We ran PBEsol on HSE06 bands with spin–orbit coupling on WSSe (space group R3m) (+1.5% biaxial strain in the (0001) plane) (remark: doubtful) and found that its orientation-averaged electron mobility at room temperature is 268.2 cm²/Vs and its mean mobility of electrons parallel to the strained plane at room temperature is 401.9 cm²/Vs.
We ran PBEsol on HSE06 bands with spin–orbit coupling on ordered Sr0.5Ca0.5LiP (space group P-3m1) and found that its orientation-averaged electron mobility at room temperature is 48.12 cm²/Vs, its μ_e,ab (300 K) is 60.72 cm²/Vs, its c-axis electron mobility at room temperature is 22.93 cm²/Vs, its directionally averaged hole mobility at room temperature is 84.53 cm²/Vs, its hole mobility perpendicular to the c axis at room temperature is 48.94 cm²/Vs and its hole mobility along the c axis at room temperature is 155.7 cm²/Vs.
When ordered Mg0.75Zn0.25O (space group C2/m) ((010)-plane biaxial strain: -0.8%) is calculated with PBEsol on HSE06 bands with spin–orbit coupling, the orientation-averaged electron mobility at room temperature is 241.6 cm²/Vs, the mean mobility of electrons parallel to the strained plane at room temperature is 247.2 cm²/Vs and the 300 K electron mobility, perpendicular to the plane of strain is 230.5 cm²/Vs.
We ran PBEsol on HSE06 bands with spin–orbit coupling on YSH (space group P-6m2) ((11-20)-plane biaxial strain: -0.8%) and found that its orientation-averaged electron mobility at room temperature is 285.4 cm²/Vs, its mean mobility of electrons parallel to the strained plane at room temperature is 261.7 cm²/Vs, its 300 K electron mobility, perpendicular to the plane of strain is 332.8 cm²/Vs, its directionally averaged hole mobility at room temperature is 354.6 cm²/Vs, its mean mobility of holes parallel to the strained plane at room temperature is 302.3 cm²/Vs and its hole mobility μ_h normal to the plane of strain at room temperature is 459.3 cm²/Vs.